hexagonal PtCu2Ag (P-6m2, #187) by HSE => calculated band gap 0.00 eV
tetragonal La2SrTe2F4 (I4/mmm, #139) by r²SCAN => calculated band gap 1.18 eV
orthorhombic BiInY2O7 (Ama2, #40) by HSE => calculated band gap 2.79 eV
AlBN2 (Cm) by HSE => calculated band gap 4.25 eV
Mg2SnGeAs4 (I-4) by M06-2X => calculated band gap 3.62 eV
orthorhombic AgPdSrK (Amm2, #38) by OFR2 => calculated band gap 0.00 eV
orthorhombic NiCuBa2Ge6 (Amm2, #38) by GGA-PBEsol => calculated band gap 0.00 eV
monoclinic In2AuAgZr8 (C2/m, #12) by LAK => calculated band gap 0.00 eV